The reaction [C8H11O2Si]* + Ru(tmm)(CO)3 → [C8H11O2Si]Ru(tmm)(CO)2* + CO (Ru(tmm)(CO)3 = tricarbonyl(trimethylenemethane)ruthenium) at a full inhibitor layer of trimethoxy(phenyl)silane (bound by SiPh(OMe)3 + H* → SiC8H11O2* + CH4O; 2.1 per nm²), less one molecule per cell, on amorphous SiO2 with 4.1 OH/nm² (1.45 nm² cell, gas at 10 Pa) was studied in transition-state theory on rev-vdW-DF2//r2SCAN+rVV10 (remark: not checked against measurements; an unconfirmed saddle; one patch of a glass that a learned potential made; the reference layer relaxed to a lower form; the slab has a lower form; with estimated vibrations), where its log10 of the surface reaction rate constant relative to the adsorbed state, k in s⁻¹, T = 250 °C equals -10.2.